InSn, (010) slab, approximately 10 Å thick, {110} in cubic notation, with thallium replacing the outermost indium
functional: DFT-PBE
remark: doubtful
average DOS within approximately ±0.2 eV of the Fermi level: 0.541 states/eV per atom

NbMoN₂ [P6̄m2], (112̄0) facet, 4.4 Å slab
functional: DFT-PBEsol
average DOS within approximately ±0.2 eV of the Fermi level: 0.681 states/eV per atom

Ba2HF3 [R3m], (11-20) surface, 8.7 Å film
functional: PET-MAD-S 1.6 (machine-learned potential)
surface energy: 0.49 J/m2

L12 PdCu3 [Pm-3m], (111) surface, 4.2 Å film
functional: DFT-PBEsol
average nearest-neighbour interatomic distance: 2.536 Å
slab thickness between the outermost nuclei: 2.072 Å
shortest interatomic contact: 2.528 Å

Pt2GeSi [P21/m], (010) surface, 7.4 Å film
functional: RPBE
calculated bandgap energy: 0.00 eV

Ti₂TaPd₃SiGe₂ [Pm]
functional: DFT (r2SCAN)
E_form: -0.66 eV per atom

GeSiCSn [P3m1], (112̄0) facet, 5.6 Å slab
functional: DFT-PBEsol
vacuum work function: 4.96 eV

GeSiO4 [P21], (001) surface, 14.3 Å film
functional: PBE0@PBE
IP: 9.92 eV